{"formula": "LiCuO2", "sg": "#12", "xc": "r2SCAN", "G [GPa]": 49, "modulus of elasticity [GPa]": 125}
{"formula": "TlBaBiSnTe5", "sg": "#36", "xc": "r2SCAN+rVV10", "G [GPa]": 15}
{"formula": "TbRhBi", "sg": "#189", "xc": "r2SCAN", "G [GPa]": 44, "modulus of elasticity [GPa]": 115}
{"formula": "Nb2RuB2H", "sg": "#127", "xc": "r2SCAN", "G [GPa]": 163, "modulus of elasticity [GPa]": 409}
{"formula": "LiMnFeF6", "sg": "#150", "xc": "r2SCAN+U", "G [GPa]": 30, "modulus of elasticity [GPa]": 79}
{"formula": "Lu2Hf2BS3", "sg": "P-3m1", "case": "no spin", "xc": "PBE", "G [GPa]": 79, "modulus of elasticity [GPa]": 193}
{"formula": "hexagonal titanium diboride", "case": "spin polarization neglected", "xc": "r2SCAN", "G [GPa]": 266, "modulus of elasticity [GPa]": 596, "experimental value": "TiB2 (P6/mmm): shear modulus 241 GPa (ceramic, ultrasonic velocity), Young's modulus 529 GPa (ceramic)"}
{"formula": "CaYFe2Ni2Ge2Si2", "sg": "#115", "xc": "r2SCAN", "G [GPa]": 56, "modulus of elasticity [GPa]": 143}